* Al<sub>16</sub>Ir<sub>7</sub>Ti<sub>6</sub> in Fm-3m, no. 225, Pd<sub>Ir</sub> defect (site 1 of 2), substituted fraction x = 1/7: LAK (remark: doubtful: it includes the strain energy of another functional's geometry) substitution energy 0.80 eV
* NiSn<sub>2</sub>F<sub>6</sub>(10-10) in P-3, no. 147, t<sub>film</sub> = 10.1 Å: HSE06 surface energy γ 0.19 J/m2
* ThLi<sub>2</sub>Br<sub>6</sub> in P-31m, no. 162: LDA (VWN) calculated energy gap 3.89 eV
* Ni<sub>5</sub>Co<sub>6</sub>Ir in Immm, no. 71: r2SCAN D(E) averaged from about 0.4 eV below to about 0.4 eV above E<sub>F</sub> 0.859 states/eV per atom, spin polarization near E<sub>F</sub> -62.81 %, maximum local spin moment 2.014 Bohr magnetons
* Ru<sub>2</sub>MnAs(110) in Fm-3m, no. 225, t<sub>film</sub> = 4.2 Å: PBEsol+SOC net magnetization 0.75 μB/atom
* Ti<sub>2</sub>TaSr<sub>3</sub>O<sub>9</sub> in P-3m1, no. 164, Va<sub>O</sub><sup>0</sup> defect (next to 2 Ti), relative to the pure elements, supercell of 30 atoms: r²SCAN+D3(BJ)-ATM E<sub>form</sub> 6.80 eV
* Rh<sub>2</sub>Ti(010) in Pnma, no. 62, t<sub>film</sub> = 8.2 Å: r²SCAN+SOC D(E) averaged from about 0.2 eV below to about 0.2 eV above E<sub>F</sub> 0.739 states/eV per atom
* AuAg2In in I-4m2, (100) surface, 4.2 Å film: PET-OMat-S (machine-learned potential) surface energy γ 0.66 J/m2